Computed values

crystal, system, functional, remark, result
amorphous InGaZnO4 (cooled at 3 K/ps), "In atom (bonded to 6 O; 3.28 Å from the defect) at interstitial H (charge -1; as H on metal; nearest metals In at 1.9 Å, Zn at 1.9 Å, Zn at 2.5 Å, In at 3.2 Å and In at 3.3 Å)", LAK on r2SCAN geometries, "such values missed their lab check, which had only other elements; a learned potential made the glass; usually not the lowest form at this charge; includes a lasting rearrangement of the glass", ¹¹⁵In nuclear quadrupole coupling constant (C_Q) -312 MHz
"In-Ga-Zn oxide (amorphous, 5:1:6 metal atomic ratio)", "In atom (bonded to 5 O and 1 H; to 6 O without the defect; 2.24 Å from the defect) at an O vacancy holding one H (charge -1; as H on metal; the missing O was bonded to 4 In; nearest metals In at 1.7 Å, In at 2.2 Å, In at 2.3 Å, In at 2.6 Å and In at 3.7 Å)", HSE06 on r2SCAN geometries, "such values missed their lab check, which had only other elements; a learned potential made the glass; it may ionize in a larger cell; metals trap two of the electrons, and in HSE06 such forms are almost never as stable as charge +1", ¹¹⁵In nuclear quadrupole coupling constant (C_Q) -186 MHz
amorphous In-Ga-Zn oxide (In:Ga:Zn = 1:1:2), "In atom (bonded to 5 O; 2.51 Å from the defect) at interstitial H (charge -1; as a hydroxyl; nearest metals In at 2.5 Å, In at 2.6 Å, Zn at 2.6 Å, Zn at 2.8 Å and In at 2.9 Å)", HSE06 on r2SCAN geometries, "such values missed their lab check, which had only other elements; a learned potential made the glass; metals trap two of the electrons, and in HSE06 such forms are almost never as stable as charge +1", ¹¹⁵In nuclear quadrupole coupling constant (C_Q) 157 MHz
In-Zn-O in the amorphous phase (In:Zn at. ratio 2:1), "In atom (bonded to 5 O; to 6 O without the defect; 2.66 Å from the defect) at an O vacancy (charge +2; the missing O was bonded to 1 In and 3 Zn; nearest metals Zn at 2.0 Å, Zn at 2.0 Å, Zn at 2.3 Å, In at 2.7 Å and In at 3.3 Å)", r2SCAN, "such values missed their lab check, which had only other elements; a learned potential made the glass", ¹¹⁵In nuclear quadrupole coupling constant (C_Q) -236 MHz; ηQ 0.55
glassy In2O3, "In atom (bonded to 6 O at 2.11 to 2.30 Å), quenched sample no. 3, free of defects", HSE06 on r2SCAN geometries, "such values missed their lab check, which had only other elements; a learned potential made the glass; the sign means little, as η is near 1", ¹¹⁵In nuclear quadrupole coupling constant (C_Q) -174 MHz
"In-Ga-Zn oxide (amorphous, 3:1:1 metal atomic ratio)", "In atom (bonded to 6 O at 2.08 to 2.31 Å), quenched sample no. 4, free of defects", LAK on r2SCAN geometries, "such values missed their lab check, which had only other elements; a learned potential made the glass", ¹¹⁵In nuclear quadrupole coupling constant (C_Q) 199 MHz
"In-Ga-Zn oxide (amorphous, 4:1:1 metal atomic ratio)", "In atom (bonded to 5 O; 2.92 Å from the defect) at an O vacancy holding two H (charge +2; as one H on metal and a hydroxyl; the missing O was bonded to 3 In and 1 Ga; nearest metals In at 2.2 Å, In at 2.2 Å, In at 2.3 Å, Ga at 2.4 Å and In at 3.1 Å)", HSE06 on r2SCAN geometries, "such values missed their lab check, which had only other elements; a learned potential made the glass", ¹¹⁵In nuclear quadrupole coupling constant (C_Q) -148 MHz
"In-Ga-Zn oxide (amorphous, 2:1:1 metal atomic ratio)", "In atom (bonded to 6 O at 2.07 to 2.33 Å), quenched sample no. 2, free of defects", HSE06 on r2SCAN geometries, "such values missed their lab check, which had only other elements; a learned potential made the glass", ¹¹⁵In nuclear quadrupole coupling constant (C_Q) 208 MHz
"In-Ga-Zn oxide (amorphous, 2:1:2 metal atomic ratio)", "In atom (bonded to 5 O at 2.05 to 2.31 Å), quenched sample no. 1, free of defects", HSE06 on r2SCAN geometries, "such values missed their lab check, which had only other elements; a learned potential made the glass", ¹¹⁵In nuclear quadrupole coupling constant (C_Q) -127 MHz
"In-Ga-Zn oxide (amorphous, 3:2:1 metal atomic ratio)", "In atom (bonded to 6 O at 2.11 to 2.23 Å), quenched sample no. 2, free of defects", LAK on r2SCAN geometries, "such values missed their lab check, which had only other elements; a learned potential made the glass", ¹¹⁵In nuclear quadrupole coupling constant (C_Q) -119 MHz
"In-Ga-Zn oxide (amorphous, 4:2:3 metal atomic ratio)", "In atom (bonded to 6 O; 3.03 Å from the defect) at interstitial H (charge +1; as a hydroxyl; nearest metals Zn at 2.4 Å, In at 2.4 Å, In at 2.7 Å, In at 2.8 Å and In at 3.0 Å)", LAK on r2SCAN geometries, "such values missed their lab check, which had only other elements; a learned potential made the glass; the sign means little, as η is near 1", ¹¹⁵In nuclear quadrupole coupling constant (C_Q) -135 MHz
In-Ga-O in the amorphous phase (In:Ga at. ratio 1:5), "In atom (bonded to 6 O at 2.08 to 2.35 Å), quenched sample no. 1, free of defects", r2SCAN with semicore states, "such values missed their lab check, which had only other elements; a learned potential made the glass", ¹¹⁵In nuclear quadrupole coupling constant (C_Q) 190 MHz
"In-Ga-Zn oxide (amorphous, 5:1:3 metal atomic ratio)", "In atom (bonded to 5 O; 2.44 Å from the defect) at interstitial H (charge -1; as a hydroxyl; nearest metals In at 2.4 Å, In at 2.6 Å, In at 2.6 Å, Ga at 2.7 Å and In at 3.0 Å)", r2SCAN, "such values missed their lab check, which had only other elements; a learned potential made the glass; the structure isn't a minimum in HSE06; it may ionize in a larger cell; metals trap two of the electrons, and in HSE06 such forms are almost never as stable as charge +1", ¹¹⁵In nuclear quadrupole coupling constant (C_Q) -86 MHz; ηQ 0.21
In-Ga-O in the amorphous phase (In:Ga at. ratio 3:1), "In atom (bonded to 5 O; to 6 O without the defect; 3.42 Å from the defect) at interstitial H (charge -1; as a hydroxyl; nearest metals Ga at 2.5 Å, In at 2.6 Å, In at 2.9 Å, Ga at 3.0 Å and In at 3.1 Å)", LAK on r2SCAN geometries, "such values missed their lab check, which had only other elements; a learned potential made the glass; metals trap two of the electrons, and in HSE06 such forms are almost never as stable as charge +1", ¹¹⁵In nuclear quadrupole coupling constant (C_Q) -230 MHz
In-Ga-O in the amorphous phase (In:Ga at. ratio 1:2), "In atom (bonded to 6 O; 3.96 Å from the defect) at interstitial H (charge -1; as H on metal; nearest metals Ga at 1.8 Å, In at 1.9 Å, In at 2.7 Å, Ga at 2.9 Å and Ga at 3.4 Å)", r2SCAN, "such values missed their lab check, which had only other elements; a learned potential made the glass; usually not the lowest form at this charge; the sign means little, as η is near 1", ¹¹⁵In nuclear quadrupole coupling constant (C_Q) 190 MHz; ηQ 0.98
"In-Ga-Zn oxide (amorphous, 3:1:2 metal atomic ratio)", "In atom (bonded to 5 O at 2.05 to 2.34 Å), quenched sample no. 7, free of defects", r2SCAN with semicore states, "such values missed their lab check, which had only other elements; a learned potential made the glass; the sign means little, as η is near 1", ¹¹⁵In nuclear quadrupole coupling constant (C_Q) -165 MHz
"In-Ga-Zn oxide (amorphous, 2:2:1 metal atomic ratio)", "In atom (bonded to 5 O at 2.04 to 2.43 Å), quenched sample no. 5, free of defects", LAK on r2SCAN geometries, "such values missed their lab check, which had only other elements; a learned potential made the glass; the sign means little, as η is near 1", ¹¹⁵In nuclear quadrupole coupling constant (C_Q) 229 MHz
In-Ga-O in the amorphous phase (In:Ga at. ratio 2:1), "In atom (bonded to 6 O; to 7 O without the defect; 2.57 Å from the defect) at an O vacancy (charge +2; the missing O was bonded to 3 In and 1 Ga; nearest metals Ga at 2.1 Å, In at 2.2 Å, In at 2.6 Å, In at 2.6 Å and Ga at 3.3 Å)", r2SCAN, "such values missed their lab check, which had only other elements; a learned potential made the glass", ¹¹⁵In nuclear quadrupole coupling constant (C_Q) 269 MHz; ηQ 0.26
In-Zn-O in the amorphous phase (In:Zn at. ratio 1:1), "In atom (with a share of the trapped electrons; neighbours O at 2.04, 2.15, 2.29 and 2.29 Å; nearest metal Zn at 2.96 Å; 1.92 Å from the defect) at an O vacancy (charge 0; the missing O was bonded to 4 In; nearest metals In at 1.9 Å, In at 2.1 Å, In at 2.2 Å, In at 2.4 Å and Zn at 3.5 Å)", r2SCAN, "such values missed their lab check, which had only other elements; a learned potential made the glass; it may ionize in a larger cell", ¹¹⁵In nuclear quadrupole coupling constant (C_Q) -229 MHz; ηQ 0.63
"In-Ga-Zn oxide (amorphous, 1:3:6 metal atomic ratio)", "In atom (bonded to 5 O; 3.58 Å from the defect) at an O vacancy holding one H (charge +1; as H on metal; the missing O was bonded to 1 Ga and 2 Zn; nearest metals Ga at 1.8 Å, Zn at 1.9 Å, Zn at 2.3 Å, Zn at 2.6 Å and Ga at 3.3 Å)", LAK on r2SCAN geometries, "such values missed their lab check, which had only other elements; a learned potential made the glass", ¹¹⁵In nuclear quadrupole coupling constant (C_Q) 201 MHz
amorphous In-Ga-Zn oxide (In:Ga:Zn = 2:3:1), "In atom (bonded to 5 O; to 6 O without the defect; 2.53 Å from the defect) at an O vacancy (charge 0; the missing O was bonded to 2 In, 1 Ga and 1 Zn; nearest metals Ga at 1.6 Å, In at 1.7 Å, Zn at 2.1 Å, In at 2.5 Å and In at 3.5 Å)", r2SCAN, "such values missed their lab check, which had only other elements; a learned potential made the glass", ¹¹⁵In nuclear quadrupole coupling constant (C_Q) -320 MHz; ηQ 0.57
amorphous In-Zn oxide (In:Zn = 1:3), "In atom (bonded to 5 O; 2.79 Å from the defect) at interstitial H (charge -1; as a hydroxyl; nearest metals Zn at 2.2 Å, Zn at 2.3 Å, Zn at 2.4 Å, Zn at 2.6 Å and In at 2.8 Å)", LAK on r2SCAN geometries, "such values missed their lab check, which had only other elements; a learned potential made the glass; it may ionize in a larger cell; metals trap two of the electrons, and in HSE06 such forms are almost never as stable as charge +1", ¹¹⁵In nuclear quadrupole coupling constant (C_Q) -274 MHz